{"formula": "PdNi3Ti2ZrAs4", "sg": "Pm", "xc": "r²SCAN", "number of 4d electrons per zirconium atom in filled states": 3.2, "zirconium 4d band centre (filled states only, Fermi level at zero) [eV]": -3.15, "number of 3d electrons per titanium atom in filled states": 2.9, "titanium 3d band centre (filled states only, Fermi level at zero) [eV]": -2.28, "number of 3d electrons per nickel atom in filled states": 8.9, "nickel 3d band centre (filled states only, Fermi level at zero) [eV]": -2.32}